With DFT (r2SCAN), we obtain for BaCa2O3 in P-3m1 a hole mass (in the ab plane) of 1.7 m_e and a hole mass (along c) of 1.4 m_e.

With DFT (r2SCAN), we obtain for triclinic SrSc$_2$Se$_4$O$_{12}$ in P-1, #2 an electron mass (at 23° from a) of 1.8 m_e, an electron mass (at 4° from [1−11]) of 2.9 m_e and an electron mass (at 5° from [011]) of 33 m_e.